* Bi₃SbSe₂Te₄ (Cm): GGA-PBEsol (remark: doubtful: the gap is so narrow that the bands may be inverted) effective mass of electrons 0.09 m_0
* ordered Sb₂Se₁.₂₅S₁.₇₅ (Pm): PET-MAD-S 1.6+D3(BJ) (machine-learned potential) bulk modulus B0 23 GPa
* SrCl₂ (P6̄2m): PBE+D4 (remark: doubtful: the cell isn't fully relaxed) ΔEf -2.68 eV per atom [lab value: SrCl2 (Fm-3m): formation enthalpy -828 kJ/mol]
* L12 La3In (Pm-3m), (111) surface, 5.9 Å film: GGA-PBE WF 3.08 eV